Calculated properties

Q: What does GGA-PBE give for PbAs2Sb2O9 (I4/mmm) (under 2.5 GPa)?
A: The lattice constant a is 4.088 Å, the lattice constant c is 25.14 Å, the density is 5.885 g/cm³, the mean distance to the nearest neighbour is 2.009 Å, the shortest distance from O to its first shell of neighbours is 1.726 Å and the longest distance from O to its first shell of neighbours is 2.108 Å.

Q: What does GGA-PBEsol give for SiGe (Pmma) ((100) biaxial strain, ε = -3%)?
A: The lattice constant a is 3.993 Å, the lattice constant b is 3.805 Å, the lattice constant c is 5.365 Å, the density is 4.103 g/cm³, the mean distance to the nearest neighbour is 2.351 Å and the shortest distance from Ge to its first shell of neighbours is 2.353 Å.

Task: estimate the GGA-PBEsol result for HfSnSe4 (P-4m2).
Answer: lattice constant a 4.554 Å, lattice constant c 7.027 Å, density 6.985 g/cm³ and mean distance to the nearest neighbour 2.647 Å

Task: estimate the rev-vdW-DF2 result for PbSiCSn (R3m).
Answer: lattice constant a 3.309 Å, lattice constant c 52.84 Å, density 7.279 g/cm³, mean distance to the nearest neighbour 2.390 Å, shortest distance from Si to its first shell of neighbours 1.835 Å and longest distance from Si to its first shell of neighbours 1.993 Å